Computed values

formula & symmetry & theory & remark & result \\
\hline
Al2MoO6 & P4_2/mnm & DFT (r2SCAN) & without LO-TO splitting & top zone-centre optical mode 873 cm⁻¹ \\
C2Si & Imm2 & HSE06@PBE & - & calculated band gap 2.09 eV \\